Calculated properties

Task: estimate the HSEsol result for Ga3Al3As5Sb [P3m1].
Answer: computed maximum gap around the Fermi energy 0.483 eV and computed electronic gap between occupied and empty levels 0.483 eV